When KZrCl3 (space group P63/mmc) is calculated with DFT-r2SCAN, the ΔEf is -1.9 eV/atom.

We ran DFT-HSE06 on Ca2 Ga2 O5 (space group Ima2) (-1% biaxial strain in the (001) plane) and found that its calculated lowest direct band-gap energy E_dir is 4.149 eV.